vacancy-compensated Ga-doped ZrO2 (monoclinic, P21/c) with 6.25% Ga on cation sites and 1.56% vacancies on O sites, clamped to the polar phase's (001) plane at +3% biaxial strain, in its own lowest orientation, one quasi-random Zr30Ga2O63 cell by r2SCAN+rVV10 => mean Born effective charge of Ga 3.47 e, mean Born effective charge of Zr 5.24 e, mean Born effective charge of O -2.61 e